r2SCAN+rVV10 run on clean ruthenium (0001) surface, reaction [C7H5O]* + HfCl4 → Cl* + [C7H5O]HfCl3* at a full inhibitor layer of benzaldehyde (bound by benzaldehyde → C7H5O* + ½ H2; 2.5 per nm²), 1.57 nm² surface unit cell (remark: not checked against measurements) finished: energy change of reaction from isolated reactants to adsorbed products = -1.38 eV